DFT results

beta-silicon carbide, Fe_C, charge-neutral defect, Fe relaxed from the lattice site to an interstitial-like position next to a vacancy
functional: r²SCAN + T-matrix and Boltzmann transport
remark: this method missed its lab check; may not be converged in the phonon mesh
defect density threshold for 10% suppression of κ_ph at T = 300 K: 2.4e+18 cm^-3
defect density threshold for 50% suppression of κ_ph at T = 300 K: 4.1e+19 cm^-3

PH3 adsorbed on bare GaAs(110), coverage 0.74 per nm², intact
functional: RPBE-D3//r²SCAN+rVV10
remark: the same calculation in r2SCAN+rVV10 missed its lab check
E_slab+ads − E_slab − E_ads,free: -0.62 eV

In-Ga-Zn oxide (amorphous, 2:3:1 metal atomic ratio), O atom (neighbours In at 2.10 Å (which has 5 O), In at 2.13 Å (5 O), In at 2.22 Å (6 O), In at 2.31 Å (6 O)), quenched structure 2, no defects
functional: r²SCAN
remark: not checked against measurements; a learned potential made the glass
initial-state ΔBE(O 1s) vs. the O mean in the defect-free film: 0.04 eV

amorphous InGaZnO4 of low density (4.75 g/cm³), In atom (with a share of the trapped electrons; neighbours O at 2.13, 2.14, 2.18 and 2.19 Å; nearest metal Ga at 2.66 Å; 2.27 Å from the defect) at an O vacancy holding one H (charge -1; as H on metal; the missing O was bonded to 1 In and 2 Ga; nearest metals Ga at 1.6 Å, Ga at 1.8 Å, In at 2.3 Å, Zn at 3.2 Å and Zn at 3.2 Å)
functional: HSE06 on r²SCAN geometries
remark: such values missed their lab check, which had only other elements; a learned potential made the glass; metals trap two of the electrons, and in HSE06 such forms are almost never as stable as charge +1
¹¹⁵In NQCC (C_Q): 248 MHz
electric-field-gradient (EFG) asymmetry η: 0.20

α-Al2O3 (0001) (hydroxylated, bridging OH: 15.3 nm⁻²), C atom (bonded to 3 H and Al; one of 2 alike) of intact adsorbed AlMe2(OiPr), adsorbed at a surface density of 0.73 × 10¹⁴ per cm²
functional: PBEsol ΔSCF on r²SCAN+rVV10 geometries
remark: not checked against measurements
C 1s binding energy shift relative to C bonded to 3 H and Al in gas-phase AlMe2(OiPr): -2.10 eV

regular Zn-O bond near the a-Al2O3/a-InGaZn4O7 interface, 0.1 Å into the amorphous InGaZn4O7 from interface 2, total charge 0, reaction: Zn-O + H2O → Zn-OH + H-O
functional: HISS
remark: one path at one site in one model; the bonds that change differ from those named; an end point may not be fully relaxed; more than one step, with one saddle converged; not checked against measurements
energy of the transition state with respect to the neutral site plus free H2O: 1.38 eV

β-phase Ga2O3 (C2/m) at a doping level of 3.2×10²¹ cm⁻³ (La substituting for 8.33% of the Ga atoms), periodic neutral impurity centers, 6 O in the first coordination shell, pristine r2SCAN lattice vectors, non-SOC calculation
functional: r²SCAN
remark: not checked against measurements
energy shift of the top of the valence band on doping, with the cores of the host atoms lined up: -0.067 eV
spectral weight retained by the valence band edge: 68 %
lanthanum character of the valence band edge: 1.5 %
CBM energy of the doped crystal relative to the pristine CBM, after alignment at the host cores: 0.318 eV
spectral weight P_Km(k) of the conduction band edge state: 81 %
La contribution to the conduction band minimum: 1.1 %

pristine Mo(110), reaction [C4H9S]* + Ru(tmm)(CO)3 → [C4H9S]Ru(tmm)(CO)2* + CO (Ru(tmm)(CO)3 = tricarbonyl(trimethylenemethane)ruthenium) at a full inhibitor layer of butanethiol (bound by BuSH → C4H9S* + ½ H2; 5.9 per nm²), less one molecule per cell,, A = 1.54 nm² per cell
functional: rev-vdW-DF2//r²SCAN+rVV10
remark: not checked against measurements; the separated products may be too high
energy of the separated products relative to the separated reactants: 1.12 eV

cubic BAs in F-43m, interstitial O, neutral, 1e20 defects/cm³, 300 K, relaxation-time approximation
functional: PBEsol (partly with r²SCAN force constants) + T-matrix and Boltzmann transport
remark: the same calculation in r2SCAN missed its lab check; from a small supercell, whose images affect the defect strongly; rough, as an atom is too loosely held to be harmonic
phonon frequency at 50% cumulative lattice thermal conductivity: 3.5 THz
Λ_ph at 50% cumulative κ_ph: 320 nm

FeSi-type ruthenium monosilicide in No. 198, Cl_i
functional: DD-RSH-CAM
remark: an unsure finite-size correction; a lower state may be missing; spin-orbit coupling matters here, and is left out; a less sure level; this method missed its lab check
trap level E_t − E_v (+/0): 0.19 eV
trap depth E_c − E_t (+/0): 0.27 eV

oxygen vacancy (V_O) in amorphous gallium zinc oxide with Ga:Zn = 2:1, 168-atom supercell, sample 8, E_F at the CBM, referenced to ½O2
functional: r²SCAN
remark: a learned potential made the glass; not checked against measurements; corrected for the glass's own relaxation
minimum formation energy among the sites for charge +2: 3.15 eV

stepped Rh(211) with one Rh atom at a depth of 0.7 Å replaced by P
functional: RPBE on rescaled rev-vdW-DF2 geometries
remark: the same calculation in rev-vdW-DF2 missed its lab check on pure metals
formation energy of substitutional P at the Rh site relative to PH3(g) − 3/2 H2(g) and Rh(s): -1.43 eV
impurity segregation energy, E(this site) − E(same site type 4.5 Å deep): -1.55 eV

amorphous SiO2 surface with an OH density of 4.1 nm⁻², reaction Ru(chd)(CO)3 → Ru(chd)(CO)2* + CO (Ru(chd)(CO)3 = tricarbonyl(1,3-cyclohexadiene)ruthenium) at a full inhibitor layer of trimethoxy(propyl)silane (bound by Si(nPr)(OMe)3 + H* → SiC5H13O2* + CH4O; 2.8 per nm²), 1.45 nm² surface unit cell, gas-phase pressure of 10 Pa
functional: transition-state theory on ωB97M-V//r²SCAN+rVV10
remark: not checked against measurements; from a constrained structure, not a true saddle; one patch of a glass that a learned potential made; the final products' energy is unknown; the slab has a lower form; with estimated vibrations
common logarithm of the net per-site reaction rate in s⁻¹ at 150 °C, competition from other reactions ignored: -38.2
common logarithm of the net per-site reaction rate in s⁻¹ at 250 °C, competition from other reactions ignored: -30.9
common logarithm of the net per-site reaction rate in s⁻¹ at 350 °C, competition from other reactions ignored: -26.0

adsorbate-free β-Si3N4(0001), C atom (bonded to 3 H and C; C-C 1.52 Å) of intact adsorbed acetylacetone (enol), adsorbed at a surface density of 0.67 × 10¹⁴ per cm²
functional: HSE06 ΔSCF on r²SCAN+rVV10 geometries
remark: not checked against measurements; the surface is metastable, as it has a lower form; at best metastable, as a reacted form is lower
C 1s binding energy shift relative to C bonded to 3 H and C in gas-phase Hacac (1.49 Å from its heavy neighbor): -0.48 eV

SiClI2 on the Si-terminated (10-12) surface of TaSi2
functional: rev-vdW-DF2
shortest adsorbate-to-substrate Si–Ta bond distance: 2.56 Å
shortest adsorbate-to-substrate I–Si bond distance: 3.10 Å
shortest adsorbate-to-substrate I–Ta bond distance: 3.11 Å
intra-adsorbate Cl–Si bond length: 2.10 Å
longest Si-I bond length in the adsorbate: 2.71 Å

W(110) bearing 3.5 terrace Cl per nm², etch step *WOCl3 + *Cl → WOCl4(g) (the W is an adatom, and takes Cl from the terrace), surface area of 1.13 nm² per cell
functional: r²SCAN+rVV10
remark: not checked against measurements; its electronic state is in doubt
E_des (from the most stable adsorbed form found): 5.13 eV